Calculated properties

Within r2SCAN+rVV10, CuAl (001) (C2/m) on strontium fluoride (111) (Fm-3m) (remark: this method failed a lab check: work of separation) is found to have a W_sep of 0.59 J m⁻².
ruthenium diselenide (100) (Pa-3) on bismuth indate (110) (Pna2_1) was studied in r2SCAN+rVV10, where its W_sep equals 0.61 J m⁻², its minimum atom–atom distance between film and substrate equals 2.49 Å and its interfacial dipole equals 0.67 eV.